Calculated properties

compound & space group & case & method & remark & result \\
\hline
Ru(0001) slab with an ordered (2×2) overlayer of O adatoms in threefold hcp positions (¼ monolayer) & - & O atom (in Cl3OW; bonded to W) of reacted WOCl4 (split into Cl3OW (on O and Ru) and Cl (on Ru)), adsorbed at an areal density of 0.99/nm² & PBEsol ΔSCF on r²SCAN+rVV10 geometries & not checked against measurements; other products may be lower & core-level O 1s binding-energy shift (relative to O bonded to W in gaseous WOCl4, after adding the adsorbate-free surface's work function) -3.33 eV \\
one Ir atom on suspended single-layer 1H-WS$_{2}$ containing one W vacancy & - & - & rev-vdW-DF2 on r²SCAN+rVV10 geometries & the same calculation in r2SCAN+rVV10 missed its lab check & binding energy (at its deepest site, against the free atom, positive if bound) 10.09 eV; energy relative to an adatom on the pristine sheet (at its deepest site) -7.01 eV \\
a shorted capacitor of polar (Pca21) Hf0.5Zr0.5O2 (111) between Ru(0001) electrodes & - & 6 cation planes thick, ordered alloy, hcp Ru strained to fit the film, abrupt single-domain model, polarization counted from cubic fluorite, with 1 O added for each outermost cation at its top interface & r²SCAN+rVV10 & not checked against measurements & difference between the polarities in the two interfaces' mean electron barrier (polarized up minus down) -0.09 eV; energy difference between the polarities (polarized up minus down) -0.62 J/m²; voltage on the top electrode that makes both polarities equally stable (to first order) 0.97 V \\
SiCl$_{4}$/HfSi(210) (Si termination, lattice parameters b < c < a) & - & - & r²SCAN+rVV10//rev-vdW-DF2 & the same calculation in rev-vdW-DF2 missed its lab check on binding energies & harmonic free energy of adsorption at 10 Pa (200 °C) 0.51 eV; harmonic free energy of adsorption at 10 Pa (300 °C) 0.74 eV; harmonic free energy of adsorption at 10 Pa (400 °C) 0.97 eV \\
Si* + MoCl$_{5}$* → SiCl* + MoCl$_{4}$* on Si-terminated Mo$_{5}$Si$_{3}$(110) & - & - & harmonic transition-state theory on r²SCAN+rVV10//rev-vdW-DF2 & the same calculation in rev-vdW-DF2 missed its lab check on barriers; further bonds break past the saddle & log10 of the forward rate constant in s⁻¹ (200 °C, per site at unit coverages) 0.7; log10 of the forward rate constant in s⁻¹ (300 °C, per site at unit coverages) 2.9; log10 of the forward rate constant in s⁻¹ (400 °C, per site at unit coverages) 4.4 \\
W (tungsten) & Im$\bar{3}$m, No. 229 & compression ∥ [111], all other σ$_{ij}$ = 0 & r2SCAN & past the first instability in r2SCAN & lowest phonon frequency (over a small supercell's wavevectors without the translations, negative if imaginary, at 18% compressive strain) 1.17 THz; lowest phonon frequency (over a small supercell's wavevectors without the translations, negative if imaginary, at 20% compressive strain) -1.91 THz; lowest phonon frequency (over a small supercell's wavevectors without the translations, negative if imaginary, at 30% compressive strain) -8.94 THz \\
amorphous SiO$_{2}$ surface with an OH density of 4.1 nm⁻² & - & reaction [C2HN3]H* + RuO4 → [C2HN3]ORuO2(OH)* at a full inhibitor layer of 1,2,4-triazole (bound by triazole + OH* → C2H2N3* + H2O; 3.4 per nm²), less one molecule per cell,, simulation cell cross-section 1.45 nm² & HSE06-D3(BJ)//r²SCAN+rVV10 & not checked against measurements; from a constrained structure, not a true saddle; one patch of a glass that a learned potential made; the slab has a lower form & transition-state energy (relative to the separated reactants) 0.34 eV; activation barrier (from the adsorbed state) 0.89 eV \\
the gas-phase dissociation LaCl3(OH2)⁻ → LaCl3⁻ + H2O & - & - & ωB97M-V//ωB97X-D3(BJ) & not checked against measurements & dissociation energy at 0 K 0.49 eV \\
monoclinic hafnium oxide & P2$_{1}$/c, No. 14 & complex formed by a Hf vacancy and a substitutional Ti impurity at the Hf site, lowest-energy state along the hop path & HSE06 & a rival form or path lies close; not checked against measurements & relaxation volume (charge -4, Fermi level at the valence band top) 6.1 Å³; relaxation volume (charge -4, Fermi level at the conduction band bottom) 5.9 Å³ \\
gas-phase electron-impact dissociative ionization e + TiF$_{4}$ → TiF$_{3}$⁺ + F + 2e & - & - & r²SCAN-D4//ωB97X-D3(BJ) & not checked against measurements & thermochemical threshold energy at 0 K 15.06 eV \\
a-Si$_{3}$N$_{4}$ with an areal density of 4.3 per nm² for NH$_{2}$ and 4.3 per nm² for NH & - & MoCl5 adsorbed on a full inhibitor layer of 1,2,4-triazole (bound by triazole + NH2* → C2H2N3* + NH3; 3.4 per nm²), in-plane cell area 1.16 nm², pressure of the gas 10 Pa & transition-state theory on optB88-vdW//r²SCAN+rVV10 & not checked against measurements; one patch of a glass that a learned potential made; the slab has a lower form; with estimated vibrations & log10 of the equilibrium fractional coverage by the intact molecule, ignoring reactions (400 °C) -3.6 \\
low-density non-crystalline InGaZnO$_{4}$ (mass density 5.53 g/cm³) & - & O atom (bonded to 1 In, 2 Ga and 1 Zn; 3.50 Å from the defect) at interstitial H (charge -1; as H on metal; nearest metals In at 1.9 Å, In at 2.0 Å, Zn at 2.2 Å, Ga at 3.2 Å and Zn at 3.3 Å) & LAK on r²SCAN geometries & such values missed their lab check; a learned potential made the glass; usually not the lowest form at this charge & quadrupole coupling C_Q of ¹⁷O 2.34 MHz \\
gas-phase reaction V(OEt)4 → VH(OEt)3 + MeCHO & - & - & transition-state theory on ωB97M(2)//PBE0-D3(BJ) & not checked against measurements; the saddle lies below the separated products & log10 of the high-pressure rate constant in s⁻¹ (200 °C) -9.0; log10 of the high-pressure rate constant in s⁻¹ (300 °C) -5.1; log10 of the high-pressure rate constant in s⁻¹ (400 °C) -2.3 \\
pristine Pt(111) & - & reaction MoO2Cl2 → MoO2Cl* + Cl* at a full inhibitor layer of aniline (bound by aniline → aniline*; 1.8 per nm²), in-plane cell area 1.67 nm², pressure of the gas 10 Pa & transition-state theory on optB88-vdW//r²SCAN+rVV10 & not checked against measurements; an unconfirmed saddle; the product can fall back, so it assumes a further step that takes 1 s; with estimated vibrations & log10 of the net rate per site in s⁻¹, ignoring competing reactions (250 °C) 2.0; log10 of the net rate per site in s⁻¹, ignoring competing reactions (400 °C) -1.4; log10 of the net rate per site in s⁻¹, ignoring competing reactions (550 °C) -3.5 \\
Hf(NH$_{3}$)Cl$_{4}$* → Hf(HCl)(NH$_{2}$)Cl$_{3}$* on Hf/N-terminated HfN(100) & - & - & rev-vdW-DF2 & this method missed its lab check; the program warned about an electronic state & activation barrier from the adsorbed reactant 1.62 eV \\
aqueous Si(CH3)3-NHSiH3 & - & before any attack on the bond shown by the dash & B3LYP-D4/C-PCM & - & Si-N distance (bond to the leaving group) 1.749 Å \\
an extra N atom in amorphous WN & - & mean over cells & r2SCAN & not checked against measurements; a cell of the glass isn't fully settled; a saddle's energy may be too low, if the glass itself settled; one hop may have a higher saddle; leaves out a cell with no converged saddle; exchange with the host's own atoms wasn't searched, and may be easier; a learned potential made the glass & zero-point correction to the activation energy of permeation (from N2 gas) 0.01 eV; zero-point correction to the activation energy of diffusion -0.02 eV \\
OsSi (osmium monosilicide) & Pm$\bar{3}$m, No. 221 & - & r2SCAN & not checked against measurements & squared Drude plasma energy 38.7 eV² \\
Cl in place of one Sc atom 4.8 Å below the Sc-terminated ScSi(010) surface & - & axes c < a < b, Cl relaxes off the site & BEEF-vdW on rescaled rev-vdW-DF2 geometries & the same calculation in rev-vdW-DF2 missed its lab check on pure metals; metastable, as a structure with a displaced host atom lies over 1 eV lower & substitution energy (Cl taken from gaseous HCl minus ½ H2, Sc returned to solid Sc) 3.79 eV \\
t-Hf$_{0.5}$Zr$_{0.5}$O$_{2}$:Ba (P42/nmc) with 3.12% Ba on the cation sublattice and 1.56% charge-compensating V_O on the O sublattice & - & epitaxially strained to the (111) plane of the polar phase at +3% biaxial strain, in its own lowest-energy orientation, single Zr$_{16}$Hf$_{15}$BaO$_{63}$ SQS & r²SCAN+rVV10 & the tetragonal cell is distorted, and is tetragonal only on average & mean Bader charge of Ba 1.55 e; mean Bader charge of Hf 2.72 e; mean Bader charge of Zr 2.69 e; mean Bader charge of O -1.36 e \\
gaseous TiF4 & - & name: titanium tetrafluoride & ωB97M-V//ωB97X-D3(BJ) & - & vertical ionization energy 15.35 eV \\
wurtzite gallium nitride & P6$_{3}$mc, No. 186 & substitutional Ag impurity at the Ga site, charge-state-specific ground-state geometry & DD-r²SCAN & not checked against measurements & relaxation volume (charge 0) 7.4 Å³; slope of the formation energy with tensile biaxial strain in the (001) plane (charge 0) -161 meV/%; slope of the formation energy with tensile strain under uniaxial stress along [100] (charge 0, minimum over orientations) -68 meV/%; slope of the formation energy with tensile strain under uniaxial stress along [100] (charge 0, maximum over orientations) -26 meV/% \\
elementary step CH$_{3}$OH* → CH$_{2}$OH* + H* on the N-terminated (10$\bar{1}$1) surface of ε-phase TaN & - & - & rev-vdW-DF2 & - & C-H distance in the transition state (breaking bond) 1.35 Å; magnitude of the transition state's imaginary frequency (rigid slab) 842 cm-1; net Bader charge on the adsorbate in the transition state -0.32 e; zero-point correction to the forward barrier -0.14 eV \\
unimolecular decomposition of gaseous Rh(NH$_{3}$)⁺ to NH$_{3}$⁺ and atomic rhodium & - & - & ωB97M-V//ωB97X-D3(BJ) & not checked against measurements; a ground state's spin is unsure; an atom's spin-orbit lowering may be too small & dissociation energy at 0 K 5.16 eV \\